DFT results

Compound & Case & Functional & Remark & Result \\
\hline
glassy HfSiO$_{4}$ & one Ar atom, at one cell's bottleneck, in a ring of 4 Hf, 2 Si and 6 O atoms, centred 2.01 Å from the nearest atom of the undisturbed glass, closest contact Ar to O 2.61 Å & rev-vdW-DF2 on r2SCAN+rVV10 geometries & not checked against measurements; a learned potential made the glass; the top is approximate, as no saddle converged & barrier to permeation (highest point of the easiest path through the glass, relative to the free gas) 1.51 eV; barrier to diffusion (highest point of the easiest path through the glass, relative to the lowest site) 1.80 eV \\
low-k organosilicate glass (SiCOH) with a 2:3 CH3:Si ratio (Si$_{27}$C$_{18}$O$_{45}$H$_{54}$ supercell) & one Ar atom, at one cell's bottleneck, centred 1.71 Å from the nearest atom of the undisturbed glass, closest contact Ar to H 2.58 Å & r2SCAN+rVV10 & not checked against measurements; the glass is a bond-switching model & barrier to permeation (highest point of the easiest path through the glass, relative to the free gas) 0.01 eV; barrier to diffusion (highest point of the easiest path through the glass, relative to the lowest site) 0.18 eV; zero-point correction to the barrier to permeation 0.01 eV \\
glassy Si$_{4}$O$_{5}$N$_{2}$ & one Ne atom, at one cell's bottleneck, in a ring of 6 Si, 1 N and 5 O atoms, centred 2.07 Å from the nearest atom of the undisturbed glass, closest contact Ne to O 2.35 Å & rev-vdW-DF2 on r2SCAN+rVV10 geometries & not checked against measurements; a learned potential made the glass & barrier to permeation (highest point of the easiest path through the glass, relative to the free gas) 0.80 eV; barrier to diffusion (highest point of the easiest path through the glass, relative to the lowest site) 0.90 eV \\
amorphous SiO2 of low density & one HF molecule, at one cell's bottleneck, in a ring of 11 Si and 11 O atoms, centred 2.4 Å from the nearest atom of the undisturbed glass, closest contact H to O 1.67 Å & PBE0-D3(BJ) on r2SCAN+rVV10 geometries & not checked against measurements; the glass is a bond-switching model; one of the path's saddles is unconfirmed, so the barrier may be too low & barrier to permeation (highest point of the easiest path through the glass, relative to the free gas) -0.04 eV; barrier to diffusion (highest point of the easiest path through the glass, relative to the lowest site) 0.37 eV \\
organosilicate glass (SiCOH) with CH2 as a quarter of its bridges (modelled as Si32C16O48H32) & one HCl molecule, at one cell's bottleneck, centred 2.03 Å from the nearest atom of the undisturbed glass, closest contact H to O 1.89 Å & rev-vdW-DF2 on r2SCAN+rVV10 geometries & not checked against measurements; the glass is a bond-switching model; what the saddle joins is unconfirmed; the barrier is only a lower bound for its path & barrier to permeation (highest point of the easiest path through the glass, relative to the free gas) 0.30 eV; barrier to diffusion (highest point of the easiest path through the glass, relative to the lowest site) 0.80 eV \\
amorphous SiOₓ with x = 1.75 (modelled as Si40O70) & one H2 molecule, at one cell's bottleneck, in a ring of 7 Si and 6 O atoms, centred 2.45 Å from the nearest atom of the undisturbed glass, closest contact H to O 2.58 Å & r2SCAN+rVV10 & not checked against measurements; the glass is a bond-switching model & barrier to permeation (highest point of the easiest path through the glass, relative to the free gas) 0.10 eV; barrier to diffusion (highest point of the easiest path through the glass, relative to the lowest site) 0.23 eV; zero-point correction to the barrier to permeation 0.08 eV \\
organosilicate glass (SiCOH) with CH3/Si = 1 (Si$_{22}$C$_{22}$O$_{33}$H$_{66}$ model) & one HCl molecule, at one cell's bottleneck, centred 1.96 Å from the nearest atom of the undisturbed glass, closest contact H to O 1.68 Å & r2SCAN+rVV10 & not checked against measurements; the glass is a bond-switching model; one of the path's saddles is unconfirmed, so the barrier may be too low; a lower path may be missing & barrier to permeation (highest point of the easiest path through the glass, relative to the free gas) 0.03 eV; barrier to diffusion (highest point of the easiest path through the glass, relative to the lowest site) 0.48 eV; zero-point correction to the barrier to permeation 0.06 eV \\
amorphous SiBCN with 8% H (modelled as Si28B24N54C8H10) & one Kr atom & rev-vdW-DF2 on r2SCAN+rVV10 geometries & not checked against measurements; the glass is a bond-switching model & barrier to permeation (highest point of the easiest path through the glass, relative to the free gas, median over 5 cells) 2.29 eV \\